HSE gives ZnKSb (P63/mmc, No. 194) a calculated least direct gap of 1.42 eV and a calculated band gap with spin-orbit coupling of 1.21 eV.
HSE predicts that InAg2BS4 (I-4, No. 82) has a calculated least direct gap of 2.41 eV, a calculated band gap with spin-orbit coupling of 2.15 eV, a density of 4.81 g/cm³ and an energy above competing phases of 32 meV/atom.